Within PET-MAD-S 1.6+D3(BJ) (machine-learned potential), rhombohedral NaGaSTe (space group R3m, rhombohedral) is found to have a mean atomic volume of 29 Å³ per atom.
Within DFT (PBE), tetragonal hafnium zirconium titanium oxide (HfZrTi2O8) (space group I-4, tetragonal) (on the lattice of HfZrGe2O8) is found to have a ⟨dNN⟩ of 1.890 angstrom and an avg. NN distance at the Ti site (4 neighbors) of 1.844 angstrom.
monoclinic lithium vanadium oxide (Li2VO3) (space group Cc, monoclinic) was studied in DFT (PBE) (remark: without LO-TO splitting), where its highest optical phonon frequency at Γ equals 596 1/cm.
Within PBE+D3(BJ), trigonal indium gallium telluride (In3GaTe4) (space group P3m1, trigonal) (+1% biaxial strain in the (0001) plane) is found to have a unit cell dimension a of 4.293 angstrom, a cell parameter along the c axis of 17.26 angstrom, a theoretical density of 5.575 g/cm3, a ⟨dNN⟩ of 2.767 angstrom, a min. Ga–1NN distance of 2.626 angstrom and a longest Ga bond length in the first coordination shell of 2.749 angstrom.
wurtzite AlP (space group P63mc) (-1.2% biaxial strain in the (11-20) plane) was studied in MACE-MPA-0+D3(BJ) (machine-learned potential), where its lowest q = 0 optical phonon frequency ν_opt (minus sign if imaginary) equals 98.95 1/cm.
tetragonal barium lead hafnium oxide (BaPbHf2O6) (space group P4/mmm, tetragonal) was studied in DFT (PBE), where its lowest q = 0 optical phonon frequency ν_opt (minus sign if imaginary) equals -70.18 1/cm.
CuSnO2 (space group P4/nmm) was studied in DFT (LDA), where its DOS within ~0.2 eV of EF equals 0.382 states/eV per atom.
orthorhombic platinum mercury lead silicide (Pt10HgPbSi2) (space group Pmmm, orthorhombic) (-1.5% biaxial strain in the (100) plane) was studied in DFT (PBEsol), where its mean atomic volume equals 16 Å³ per atom.
Within rSCAN, CdSiN2 (space group R3m) (at 8 GPa) is found to have a mean atomic volume of 12 Å³ per atom.
Within DFT (PBE), C15 CaRh2 (at 10 GPa) is found to have a unit cell dimension a of 7.392 angstrom, a theoretical density of 8.086 g/cm3, a ⟨dNN⟩ of 2.764 angstrom, a min. Rh–1NN distance of 2.614 angstrom, a longest Rh bond length in the first coordination shell of 2.614 angstrom and a ΔV/V of -6.626 %. Experiment gives CaRh2 (C15, Fd-3m) at ambient pressure a = 7.525 Å.
Within DFT (LDA), trigonal WMoSi2C4 (space group P3m1, trigonal) (+1% biaxial strain in the (0001) plane, other dimensions held) is found to have a theoretical band gap of 0.0 eV.
γ′-Ni3Al (space group Pm-3m, cubic) (at 4 GPa) was studied in DFT (LDA) (remark: doubtful: the smearing may have much effect on the result), where its net magnetic moment μ equals 0.0 μ_B/atom. In the lab, Ni3Al (Pm-3m) at ambient pressure shows a saturation moment per atom of 0.0563 μB (magnetization measurement).
Within MACE-MPA-0 (machine-learned potential), orthorhombic CSiO4 (space group C222_1, orthorhombic) (remark: without LO-TO splitting) is found to have a highest optical phonon frequency at Γ of 1184 1/cm.
Within DFT (PBEsol), orthorhombic intermetallic TiTaAl2 (space group Pmmm, orthorhombic) (at 3 GPa) (remark: without LO-TO splitting) is found to have a highest optical phonon frequency at Γ of 332 1/cm.
tetragonal magnesium tin oxide (MgSnO2) (space group P4mm, tetragonal) was studied in HSE06@PBE, where its theoretical direct band gap equals 2.790 eV.
PdAuSn8 (space group C222) was studied in PET-OMat-S (machine-learned potential) (remark: without LO-TO splitting), where its highest optical phonon frequency at Γ equals 148 1/cm.
hexagonal chromium tantalum sulfide (CrTaS4) (space group P-6m2, hexagonal) was studied in optB88-vdW, where its theoretical band gap equals 0.0 eV.
tetragonal intermetallic FePt2Ni (space group P4/mmm, tetragonal) (+1.2% uniaxial strain along [001]) was studied in DFT (PBE), where its mean atomic volume equals 14 Å³ per atom.
orthorhombic barium calcium zirconium oxide (Ba4CaZr5O15) (space group Cmmm, orthorhombic) (+2% uniaxial strain along [001]) was studied in DFT (PBE), where its theoretical direct band gap equals 3.246 eV.
Within PET-OMat-S (machine-learned potential), NiCr2Se4 (space group Fd-3m) is found to have a longitudinal wave velocity of the polycrystalline aggregate of 4.134 km/s, a vt (polycrystal) of 1.758 km/s and a ΘD (elastic) of 219.8 K.
tetragonal samarium manganese silicide (SmMn2Si2) (space group I4/mmm, tetragonal) (-3% biaxial strain in the (001) plane, other dimensions held) was studied in PBEsol+U, where its DOS within ~0.2 eV of EF equals 1.065 states/eV per atom, its spin polarisation in the vicinity of the Fermi level equals 48.60 % and its maximum spin magnetic moment on a single atom equals 5.445 μB.
trigonal gallium aluminum nitride (GaAlN2) (space group P3m1, trigonal) was studied in DFT (PBEsol) (remark: without LO-TO splitting), where its highest optical phonon frequency at Γ equals 700 1/cm.
trigonal WMoSeTe2S (space group P3m1, trigonal) (+1.5% biaxial strain in the (0001) plane, other dimensions held) was studied in DFT (PBEsol), where its conduction-band effective mass equals 0.83 m0.
rock-salt TlBr (space group Fm-3m, cubic) (+2.4% uniaxial strain along [001], other dimensions held) was studied in GW (G₀W₀@LDA), where its theoretical direct band gap equals 3.247 eV. When unstrained TlBr (Pm-3m) is measured, the smallest direct gap is 3.02 eV.